{"formula": "Ba1 H1 P1 Zn1", "sg": "P3m1", "xc": "DFT-PBEsol", "remark": "without LO-TO splitting", "highest phonon wavenumber at q = 0 (without LO–TO splitting) [cm⁻¹]": 1134}
{"formula": "Au1 Nb2 Pt1", "sg": "Cmmm", "xc": "DFT-PBEsol", "mean atomic volume [Å3/atom]": 16.3}